DFT results

formula  symmetry  case  theory  remark  result  experiment
C14 Laves phase BaNa2  -  W substituting for Na (site 1 of 2), 1-in-24 replacement  r2SCAN+SOC  -  energy of substitution 5.9 eV  -
Pd2ZrO6(11-20) surface  P-31m, #162  5.1 Å thick  DFT-r2SCAN  -  γ_surf 1.5 J/m²  -
Pb3Zr5Se  P63/mcm, #193  P substituting for Se, 1-in-4 replacement  HISS  -  N(E) within ~0.4 eV of E_F 0.342 states/eV per atom  -
CdZn5SeTe5  Cm  neutral Te vacancy (site 2 of 5), 36-atom cell, from the pure elements  DFT-r2SCAN  doubtful: it includes the strain energy of another functional's geometry  defect formation energy 2.7 eV  -
CoPtNi2  I4/mmm  (100) surface, 5.4 Å film  DFT-HSE06  -  spin polarization near E_F -14.06 %; highest spin magnetic moment among all atomic sites 2.390 μ_B  -
CdPb4Te5  C2/m, #12  -  DFT-HSE06  -  calculated largest eigenvalue gap in the neighborhood of the Fermi level 0.812 eV; calculated HOMO-LUMO energy gap ΔE_HL 0.812 eV  -
CuPt4Nb5(110) surface  P4/mmm, #123  5.9 Å thick  DFT-r2SCAN  -  E_vac − E_F 4.3 eV  -
ordered Sr0.75Ca0.25F2  I4/mmm, #139  Ag substituting for Ca, 1-in-4 replacement  N12  -  calculated largest eigenvalue gap in the neighborhood of the Fermi level 5.871 eV; calculated HOMO-LUMO energy gap ΔE_HL 0.000 eV  -
bixbyite In2O3  Ia-3, #206  -  DFT-r2SCAN  -  formation energy per atom -1.8 eV atom⁻¹  formation enthalpy = -934.5 kJ/mol, or -1.9371 eV/atom
PdRb2H2  I4/mmm, #139  -  DFT-PBEsol  -  arithmetic mean of the Voigt and Reuss shear moduli 8.35 GPa; VRH-averaged elastic modulus E 21.44 GPa; elastic constant C11 29.70 GPa; elastic constant C12 13.82 GPa; elastic constant C13 6.96 GPa; elastic constant C33 33.48 GPa  -
Si3CGe2  P3m1  (11-20) surface, 7.3 Å film  rev-vdW-DF2  -  E_vac − E_F 4.8 eV  -
Cr2WV(110) surface  Fm-3m, #225  8.3 Å thick  r2SCAN+rVV10  -  N(E) within ~0.2 eV of E_F 0.830 states/eV per atom  -
In6Au2Pd(001) surface  Immm, #71  6.9 Å thick  DFT-PBEsol  -  E_vac − E_F 4.3 eV  -
Ta2Ba3O8  R-3m, #166  W substituting for Ta, 1-in-4 replacement  DFT-PBEsol  -  calculated largest eigenvalue gap in the neighborhood of the Fermi level 4.459 eV; calculated HOMO-LUMO energy gap ΔE_HL 0.000 eV  -
rhombohedral Al4C3  R-3m  Ge substituting for C (5-fold site), 1 in 27  PBEsol+D3(BJ)  doubtful: it includes the strain energy of another functional's geometry  energy of substitution 4.2 eV  -
La3Pd6Zn2Al  P-3m1  -  DFT-PBEsol  -  lowest Γ-point phonon frequency excluding acoustic modes (imaginary reported as negative) 40.68 1/cm  -